{"formula": "Zn₂CdSeTe₂", "sg": "P3m1", "xc": "r2SCAN", "hole effective mass (harmonic mean over directions) [m_e]": 0.250, "Hill-averaged shear modulus GH [GPa]": 20.82, "Hill Young's modulus EH [GPa]": 54.70, "C11 [GPa]": 78.43, "C12 [GPa]": 33.08}
{"formula": "Cd4GeSiO8", "sg": "P2/m", "case": "on the lattice of Cd4SnSiO8", "xc": "LAK", "remark": "doubtful", "hole effective mass (harmonic mean over directions) [m_e]": 5.376}
{"formula": "molybdenum tungsten telluride (MoWTe₄)", "sg": "P6̄m2", "xc": "rev-vdW-DF2", "remark": "doubtful", "hole effective mass (harmonic mean over directions) [m_e]": 1.441}
{"formula": "indium gallium oxide (InGa₃O₆)", "sg": "Cm", "xc": "PBEsol", "remark": "doubtful", "hole effective mass (harmonic mean over directions) [m_e]": 1.537}
{"formula": "strontium indium oxide (SrIn₂O₄)", "sg": "Ama2", "xc": "r2SCAN", "hole effective mass (harmonic mean over directions) [m_e]": 1.260}
{"formula": "AgH₂OCl", "sg": "Pmma", "case": "+2% isotropic strain within the (001) plane", "xc": "MGGAC", "remark": "doubtful", "hole effective mass (harmonic mean over directions) [m_e]": 1.119}
{"formula": "KLaO2", "sg": "P63/mmc", "xc": "rev-vdW-DF2", "remark": "doubtful", "hole effective mass (harmonic mean over directions) [m_e]": 1.813}
{"formula": "lead indium tin oxide (PbIn₂SnO₆)", "sg": "R3̄", "case": "external pressure of 6 GPa", "xc": "PBEsol", "remark": "doubtful: two programs disagree under PBEsol", "hole effective mass (harmonic mean over directions) [m_e]": 1.403}
{"formula": "cesium potassium fluoride (Cs₃KF₄)", "sg": "R3m", "xc": "r2SCAN", "remark": "doubtful", "hole effective mass (harmonic mean over directions) [m_e]": 1.878}
{"formula": "Cu₄KRbCs₆P₄", "sg": "Cm", "xc": "LDA", "hole effective mass (harmonic mean over directions) [m_e]": 1.036}
{"formula": "Ga2Si2O7", "sg": "C2/m", "case": "-3.6% uniaxial strain along [001], other dimensions held", "xc": "r2SCAN", "hole effective mass (harmonic mean over directions) [m_e]": 1.520, "energy relative to the unstrained structure [meV/atom]": 15.54, "uniaxial stress (+ tensile, − compressive) [GPa]": -12.98}
{"formula": "Sc₆SeTe₈", "sg": "P3m1", "xc": "r²SCAN+rVV10", "hole effective mass (harmonic mean over directions) [m_e]": 0.279}
{"formula": "C₁₆H₂₂O₈", "sg": "P1̄", "case": "external pressure of 1 GPa", "xc": "LDA", "hole effective mass (harmonic mean over directions) [m_e]": 2.164}
{"formula": "chalcopyrite AlCuSe₂", "case": "uniaxial strain ε = -1% along [001]", "xc": "PBEsol", "hole effective mass (harmonic mean over directions) [m_e]": 0.319, "energy relative to the unstrained structure [meV/atom]": 0.345, "uniaxial stress (+ tensile, − compressive) [GPa]": -0.492}
{"formula": "C₆H₅I₂N", "sg": "P2₁2₁2₁", "case": "+2% isotropic strain within the (010) plane", "xc": "r²SCAN+D3(BJ)-ATM", "hole effective mass (harmonic mean over directions) [m_e]": 3.732, "energy relative to the unstrained structure [meV/atom]": 0.239, "avg. in-plane stress (+ = tension) [GPa]": 0.149}
{"formula": "lead mercury selenide (Pb₃HgSe₄)", "sg": "P1", "xc": "r2SCAN", "remark": "doubtful", "hole effective mass (harmonic mean over directions) [m_e]": 0.180}